compound & symmetry & case & theory & remark & result & experiment \\
\hline
NaZnP & Pnma & - & r2SCAN, on the structure from LAK & - & high-frequency dielectric constant calculated with r2SCAN 9.32 & - \\
Hg5Ga2Ge2Se11 & P1 & - & r²SCAN & - & average volume per atom 28 Å³ per atom & - \\
triclinic MgCoO$_3$ & P$\bar{1}$ & - & r2SCAN+U & - & magnetic moment 0.0 μB/atom & - \\
tetragonal Zr$_5$Si$_3$ & I4/mcm & - & r²SCAN & - & formation energy -0.8 eV per atom & Zr5Si3 (P63/mcm): formation enthalpy -613 kJ/mol, or -0.794 eV/atom \\
rhombohedral ThCo & R$\bar{3}$m & - & r²SCAN & - & formation energy 0.0 eV per atom & - \\
orthorhombic PbSiO$_3$ (lead(II) metasilicate) & Pcca & - & HSE06 & - & calculated band gap E$_g$ 4.4 eV & - \\
monoclinic NaRuTeO$_6$ & P2/c & - & r2SCAN+rVV10 & - & largest atom-resolved magnetic moment 1.34 μ_B; saturation magnetic polarisation J$_s$ 0.00 T & - \\
Ba3Tm4O9 & R3 & gap: HSE06, wavelength: 589, thickness: 500 & PBE & 4f levels left out & calculated Kane energy at the minimum direct band gap 1.10 eV & - \\
rhombohedral KW$_2$N$_3$ & R3m & - & r²SCAN & - & formation energy -0.5 eV per atom & - \\
cubic Rb$_2$NaGaF$_6$ & Fm$\bar{3}$m & - & HSE06 & - & calculated band gap E$_g$ 8.7 eV & - \\
trigonal MgTi$_8$H$_7$ & P$\bar{3}$m1 & - & PBE & - & formation energy -0.3 eV per atom & - \\
orthorhombic TaO(AsO$_4$) & Cmc2$_1$ & - & r²SCAN & - & ρ 5.11 g cm⁻³; E$_{compound}$ − E$_{competing}$ phases -77 meV/atom; E$_{coh}$ 5.80 eV per atom & - \\
monoclinic K$_2$WO$_4$ (potassium orthotungstate) & C2/m & - & PBE & - & formation energy -2.2 eV per atom & formation enthalpy -1510.3 kJ/mol \\
Co3Al3Cr2O12 & R3 & - & r2SCAN+U & - & formation energy -2.3 eV per atom & - \\
cubic EuMoO$_3$ & Pm$\bar{3}$m & - & PBE & - & average volume per atom 13 Å³ per atom & - \\
Fe2CrSi & Fm-3m & - & r²SCAN & - & formation energy -0.1 eV per atom & - \\